Within rev-vdW-DF2, Ir(211) (stepped surface) with Cl on one top-plane Ir site (Cl relaxes off the site) (remark: this method missed its lab check on pure metals) is found to have an energy to replace one iridium atom with chlorine, referred to gaseous HCl less half a molecule of H2 and to solid iridium of -0.96 eV and an impurity segregation energy, E(this site) − E(same site type 4.6 Å deep) of -5.76 eV.
Si-terminated CoSi2(111) with one Si atom in the surface plane replaced by Mg was studied in rev-vdW-DF2 (remark: this method missed its lab check on pure metals; the thin clean slab is slightly more stable with its upper planes slid), where its ΔE_sub (Mg from Mg(s), Si to Si(s)) equals 0.38 eV and its impurity segregation energy, E(this site) − E(same site type 6.1 Å deep) equals -0.79 eV.
Within rev-vdW-DF2, S in place of one Si atom 4.5 Å below the Si-terminated IrSi(011) surface (axes b < a < c) (remark: this method missed its lab check on pure metals; a whole plane shifted sideways, so it may depend on the slab's size) is found to have a S_Si defect formation energy with chemical potentials from gas-phase H2S minus H2 for S and the elemental solid for Si of 1.51 eV.
F in place of one Pd atom in the top plane of the Pd(111) surface (F relaxes off the site) was studied in RPBE on rescaled rev-vdW-DF2 geometries (remark: the same calculation in rev-vdW-DF2 missed its lab check on pure metals), where its energy to replace one palladium atom with fluorine, referred to gaseous HF less half a molecule of H2 and to solid palladium equals 1.26 eV and its impurity segregation energy, E(this site) − E(same site type 4.5 Å deep) equals -1.61 eV.
the Sc_Al defect 4.2 Å beneath the Al/Ni-terminated (110) surface of NiAl was studied in r2SCAN+rVV10 on rescaled rev-vdW-DF2 geometries (remark: the same calculation in rev-vdW-DF2 missed its lab check on pure metals), where its ΔE_sub (Sc from Sc(s), Al to Al(s)) equals 0.72 eV.
Within RPBE on rescaled rev-vdW-DF2 geometries, H in place of one Si atom in the top plane of the Ni/Si-terminated NiSi(111) surface (axes b < a < c, H sits at the side of the vacancy, whose formation is included) (remark: the same calculation in rev-vdW-DF2 missed its lab check on pure metals) is found to have a substitution energy (H taken from gaseous ½ H2, Si returned to solid Si) of 0.66 eV and an impurity segregation energy, E(this site) − E(same site type 4.9 Å deep) of -0.96 eV.
Within BEEF-vdW on rescaled rev-vdW-DF2 geometries, substitutional B at a site 4.3 Å below the Rh(111) surface (B relaxes off the site) (remark: the same calculation in rev-vdW-DF2 missed its lab check on pure metals) is found to have a substitution energy E_sub with BH3 gas minus 3/2 H2 as the B reservoir and solid Rh as the Rh reservoir of 0.34 eV.
Within BEEF-vdW on rescaled rev-vdW-DF2 geometries, N in place of one Al atom 2.3 Å below the Al-terminated θ-CuAl2(001) surface (N relaxes off the site) (remark: the same calculation in rev-vdW-DF2 missed its lab check on pure metals; metastable, as a structure with a displaced host atom lies lower) is found to have a substitution energy E_sub with NH3 gas minus 3/2 H2 as the N reservoir and solid Al as the Al reservoir of 1.11 eV.